First-principles data

Crystal & Theory & Remark & Binding energy of the free neutral atom to the sheet (positive if bound) [eV] \\
\hline
interstitial silicon within the layer of free-standing single-layer 2H-WS$_2$ & rev-vdW-DF2 & the same atoms are lower as another defect; not checked against measurements & -0.52 \\
P adatom defect in free-standing monolayer WSe$_2$ (2H phase) & rev-vdW-DF2 & the same atoms are lower as another defect; not checked against measurements & 0.52 \\